| Compound | Symmetry | System | Method | Remark | Result |
|---|---|---|---|---|---|
| Cs2RbLaF6 | Fm-3m | - | PET-MAD-S 1.6 (machine-learned potential) | - | lowest Γ-point phonon frequency excluding acoustic modes (imaginary reported as negative) -88.65 1/cm |
| Ru4CuNi | #156 | - | PET-OMat-S (machine-learned potential) | - | lowest Γ-point phonon frequency excluding acoustic modes (imaginary reported as negative) 68.33 1/cm |
| SrCaCu2F8 | #97 | - | SevenNet-0 (machine-learned potential) | - | lowest Γ-point phonon frequency excluding acoustic modes (imaginary reported as negative) 87.08 1/cm |
| Cs2UO4 | #65 | - | SevenNet-l3i5 (machine-learned potential) | - | lowest Γ-point phonon frequency excluding acoustic modes (imaginary reported as negative) 36.50 1/cm |
| C6H14N4O4Te2 | P-1 | at 2 GPa | rVV10 | - | lowest Γ-point phonon frequency excluding acoustic modes (imaginary reported as negative) 51.06 1/cm |
| WFeIr2 | #123 | - | PBEsol | - | lowest Γ-point phonon frequency excluding acoustic modes (imaginary reported as negative) 93.98 1/cm |
| Ti5C2N3 | #71 | - | SevenNet-0 (machine-learned potential) | - | lowest Γ-point phonon frequency excluding acoustic modes (imaginary reported as negative) 114.8 1/cm |
| Ca6Ga2O | #225 | - | HSE06 | - | lowest Γ-point phonon frequency excluding acoustic modes (imaginary reported as negative) -57.88 1/cm |
| ScZrBi | #139 | - | vdW-DF2 | - | lowest Γ-point phonon frequency excluding acoustic modes (imaginary reported as negative) 54.11 1/cm |
| Pb7STe6 | #12 | - | SevenNet-0 (machine-learned potential) | - | lowest Γ-point phonon frequency excluding acoustic modes (imaginary reported as negative) 18.31 1/cm |
| V5Pt | #12 | - | r2SCAN | - | lowest Γ-point phonon frequency excluding acoustic modes (imaginary reported as negative) 144.0 1/cm |
| Pd2InSn | #47 | - | PET-MAD-S 1.6 (machine-learned potential) | - | lowest Γ-point phonon frequency excluding acoustic modes (imaginary reported as negative) -45.13 1/cm |
| C13H11Br2N2Sb | Cm | at 4 GPa | r2SCAN | - | lowest Γ-point phonon frequency excluding acoustic modes (imaginary reported as negative) 65.57 1/cm; direction-averaged optical dielectric constant 4.135; static refractive index n(0) averaged over directions 2.033 |
| EuCu2Al | R-3m | - | SevenNet-l3i5 (machine-learned potential) | - | lowest Γ-point phonon frequency excluding acoustic modes (imaginary reported as negative) 81.52 1/cm |
| C22H19NOSe | P1 | - | HSE06+D3(BJ) | - | lowest Γ-point phonon frequency excluding acoustic modes (imaginary reported as negative) 43.60 1/cm |
| AgScSeS | #160 | - | PET-OMAD-S (machine-learned potential) | - | lowest Γ-point phonon frequency excluding acoustic modes (imaginary reported as negative) 44.09 1/cm |
| Si2CO6 | #21 | - | MACE-MPA-0 (machine-learned potential) | - | lowest Γ-point phonon frequency excluding acoustic modes (imaginary reported as negative) -158.4 1/cm |
| C10H8ClN3 | #2 | - | rVV10 | - | lowest Γ-point phonon frequency excluding acoustic modes (imaginary reported as negative) 31.75 1/cm |
| RbZn2Cl5 | #5 | - | PBEsol | - | lowest Γ-point phonon frequency excluding acoustic modes (imaginary reported as negative) 17.60 1/cm; direction-averaged optical dielectric constant 2.841; static refractive index n(0) averaged over directions 1.685 |
| NbV5 | #65 | - | r2SCAN | - | lowest Γ-point phonon frequency excluding acoustic modes (imaginary reported as negative) 137.5 1/cm |
| CuAgSn6 | R-3 | - | r2SCAN | - | lowest Γ-point phonon frequency excluding acoustic modes (imaginary reported as negative) 34.84 1/cm |
| NiCu2Al3 | #123 | - | SevenNet-0 (machine-learned potential) | doubtful: it relaxed to a cell whose proportions differ from the given one's by over 8% | lowest Γ-point phonon frequency excluding acoustic modes (imaginary reported as negative) 64.06 1/cm |
| C6H8N2 | #14 | - | r2SCAN+D3(BJ) | - | lowest Γ-point phonon frequency excluding acoustic modes (imaginary reported as negative) 63.07 1/cm |
| Ti5CuAl4 | #123 | - | SevenNet-l3i5 (machine-learned potential) | - | lowest Γ-point phonon frequency excluding acoustic modes (imaginary reported as negative) 62.64 1/cm |
| Si3Ge5 | #215 | - | PBEsol | - | lowest Γ-point phonon frequency excluding acoustic modes (imaginary reported as negative) 81.59 1/cm |
| InGa6P3Sb4 | #160 | - | PET-OMat-S (machine-learned potential) | - | lowest Γ-point phonon frequency excluding acoustic modes (imaginary reported as negative) 26.06 1/cm |
| Hf3S | P6322 | - | PBEsol | - | lowest Γ-point phonon frequency excluding acoustic modes (imaginary reported as negative) 48.72 1/cm |
| K2Li2HfTe4 | C2/m | - | PBEsol | - | lowest Γ-point phonon frequency excluding acoustic modes (imaginary reported as negative) 41.41 1/cm |
| HfZrS2Te2 | - | 2D form | PBEsol | - | lowest Γ-point phonon frequency excluding acoustic modes (imaginary reported as negative) 63.00 1/cm |
| Co3RuPtNi3 | Fmmm | - | MACE-MPA-0 (machine-learned potential) | - | lowest Γ-point phonon frequency excluding acoustic modes (imaginary reported as negative) 77.65 1/cm |
| In2Ga4PSb5 | Cm | - | PET-OMat-S (machine-learned potential) | - | lowest Γ-point phonon frequency excluding acoustic modes (imaginary reported as negative) 34.38 1/cm |
| InAlPAs | Pmm2 | - | LDA | - | lowest Γ-point phonon frequency excluding acoustic modes (imaginary reported as negative) 78.57 1/cm |